First-principles data

HgIn (space group R-3m) | DFT (r2SCAN) | wavelength (dip in reflectance): 560 nm | reflectance (dip in reflectance): 69 %
Ba5 Ge3 (space group P4/ncc, no. 130) | DFT (r2SCAN) | interband ε2 (3 eV): 11 | interband ε2 (5 eV): 5.2